First-principles data

## amorphous InGaZnO4, Zn atom (bonded to 4 O; 3.12 Å from the defect) at interstitial H (charge -1; as a hydroxyl; nearest metals Zn at 2.5 Å, Ga at 2.7 Å, Zn at 2.7 Å, In at 2.8 Å and Zn at 2.8 Å)
LAK on r²SCAN geometries results
remark: such values missed their lab check; a learned potential made the glass; metals trap two of the electrons, and in HSE06 such forms are almost never as stable as charge +1; includes a lasting rearrangement of the glass
zinc-67 quadrupolar coupling C_Q: 29.3 MHz

## non-crystalline In-Zn oxide of metal composition In:Zn = 1:3, Zn atom (bonded to 4 O; 3.08 Å from the defect) at an O vacancy holding two H (charge +2; as one H on metal and a hydroxyl; the missing O was bonded to 3 In and 1 Zn; nearest metals Zn at 2.1 Å, In at 2.1 Å, In at 2.2 Å, In at 2.7 Å and Zn at 2.8 Å)
LAK on r²SCAN geometries results
remark: such values missed their lab check; a learned potential made the glass
zinc-67 quadrupolar coupling C_Q: 31.6 MHz

## a-In–Ga–Zn–O with cation ratio In:Ga:Zn = 1:1:4, Zn atom (bonded to 4 O and 1 H; to 4 O without the defect; 1.74 Å from the defect) at interstitial H (charge -1; as H on metal; nearest metals Zn at 1.7 Å, Zn at 1.7 Å, In at 2.8 Å, Ga at 3.0 Å and Zn at 3.4 Å)
DFT-r2SCAN results
remark: such values missed their lab check; a learned potential made the glass; usually not the lowest form at this charge; the sign means little, as η is near 1
zinc-67 quadrupolar coupling C_Q: 22.9 MHz
ηQ: 0.93